formula  symmetry  system  theory  remark  result  experiment
ordered Ge0.125Si0.875  P1  substitutional P on the Si site (P_Si) (site 3 of 7), 1 out of 28  MACE-MPA-0 (machine-learned potential)  -  substitution energy -0.09 eV  -
ordered W0.4Mo0.6  C2/m  -  LDA  -  density of states within about 0.2 eV of the Fermi level 0.588 states/eV per atom  -
Si2GeN4  P21/m  substitutional Se on the N site (Se_N) (site 3 of 4), 1 out of 16  r2SCAN  doubtful: it includes the strain energy of another functional's geometry  substitution energy 5.28 eV  -
InAl2SbAs2  Imm2  -  PET-OMAD-S+D3(BJ) (machine-learned potential)  -  volume 25.7 Å³/atom  -
platinum disulphide  P-3m1  two-dimensional crystal, 2 monolayers  optB88-vdW  -  mean electron mass 0.39 m_e  -
ZrSiS  Cmme  under +1.6% of biaxial strain in the (110) plane  r2SCAN  -  calculated gap between filled and empty levels 0.000 eV  -
LiNbO3-type LiOsO3  R3c  (11-20) surface, 5.0 Å film  PBEsol  -  calculated band gap 0.00 eV  -
rhombohedral elemental antimony  -  -  SCAN  doubtful  density of states within about 0.4 eV of the Fermi level 0.187 states/eV per atom  -
(010) In2GaSb3 surface  Imm2  d_slab = 20.3 Å  r²SCAN+rVV10  -  electron affinity 4.20 eV  -
Pt3SeS5  P3m1  neutral S monovacancy (V_S) (site 3 of 5), 36 atoms per supercell  PBE+D3(BJ)  -  mean outward shift of the defect site's first shell of neighbours 0.036 Å; largest shift of a host atom 0.126 Å  -
B4 zinc monoxide  -  -  PBEsol  -  energy of formation -1.49 eV/atom  formation enthalpy = -348.28 kJ/mol (298.15 K)
Cs2AgInBr3Cl3  Fmm2  -  PBE  doubtful: it includes the strain energy of another functional's geometry  energy of mixing from Cs2AgInCl6 and Cs2AgInBr6 in the Fm-3m structure 4.927 meV/atom  -
(110) ordered RuGe0.5Si0.5 surface  P4/mmm  d_slab = 8.3 Å  WC  -  density of states within about 0.2 eV of the Fermi level 0.464 states/eV per atom  -
WAlBi  I4mm  (100) surface, 5.3 Å film  PET-MAD-S 1.6 (machine-learned potential)  -  surface energy 1.08 J/m2  -
SnGeSeTe  R3m  neutral Te vacancy, 28-atom cell, from the pure elements  MACE-MPA-0 (machine-learned potential)  -  defect formation energy 1.49 eV  -
Al2In2BP5  Cm  -  rSCAN  doubtful: it includes the strain energy of another functional's geometry  energy of formation -0.39 eV/atom  -
CoNiAl2  Pmma  -  PBE  doubtful: it includes the strain energy of another functional's geometry  energy of formation -0.60 eV/atom  -
(100) sodium azide surface  C2/m  d_slab = 14.8 Å  LDA  doubtful: it includes the strain energy of another functional's geometry  surface energy 0.26 J/m2  -
(111) CaF2-type nickel disilicide surface  -  d_slab = 15.7 Å  PET-OMAD-S (machine-learned potential)  -  surface energy 1.14 J/m2  -
Rb2SnO2  P212121  neutral Rb monovacancy (V_Rb) (4-fold site), 40-atom supercell, elemental reference states  PBE+D3(BJ)  doubtful: it includes the strain energy of another functional's geometry  defect formation energy 2.60 eV  -
yttrium(III) nitride  F-43m  neutral N monovacancy (V_N), 32 atoms per supercell  rSCAN  -  net spin moment of the cell 1 μB; largest spin moment on one atom 0.067 μB  -
(101) dinickel boride surface  I4/mcm  d_slab = 8.1 Å  PBE+rVV10L  -  density of states within about 0.2 eV of the Fermi level 0.636 states/eV per atom  -
pyrite-type rhodium diselenide  -  substitutional Sb on the Se site (Sb_Se), 6.25% Sb-doped  PBEsol  -  density of states within about 0.4 eV of the Fermi level 0.615 states/eV per atom  -
In2Ga2SbP3  Cmm2  -  LDA  -  bulk modulus 69 GPa  -
Hf4PtS8TeSe  -  two-dimensional crystal  PBE  -  mean distance to the nearest neighbour 2.537 Å; height between the outermost atoms 3.652 Å; lattice constant a 3.685 Å; lattice constant b 31.14 Å; mean distance from Se to its 3 nearest neighbours 2.670 Å; mean distance from Te to its 3 nearest neighbours 2.909 Å  -
carborundum  Imm2  substitutional In on the Si site (In_Si) (site 2 of 3), 1 out of 15  SevenNet-0 (machine-learned potential)  -  substitution energy 1.36 eV  -
Ga2AlP3  Imm2  (100) surface, 3.9 Å film  HSE06@PBE  -  calculated band gap 2.79 eV  -
(010) ordered Ga0.75Al0.25Sb surface  Cm  d_slab = 10.8 Å  PBE+D4  -  calculated smallest direct gap 0.584 eV  -
Hf2N2S  P63/mmc  -  PBE  -  lattice constant a 3.591 Å; lattice constant c 12.79 Å; density 9.694 g/cm³; mean distance to the nearest neighbour 2.256 Å; shortest distance between two atoms 2.119 Å  -
(100) WIrO4 surface  Cmmm  d_slab = 13.1 Å  PBEsol  -  mean distance to the nearest neighbour 1.944 Å; distance between the film's outermost nuclei 12.75 Å; shortest distance between two atoms 1.827 Å  -
(111) bcc molybdenum surface  -  d_slab = 8.1 Å  PBE  -  work function 4.01 eV  work function = 4.3 eV (single crystal, (111) face, thermionic emission)
Zr2NbN3  P-3m1  (10-10) surface, 5.5 Å film  optB88-vdW  -  work function 4.00 eV  -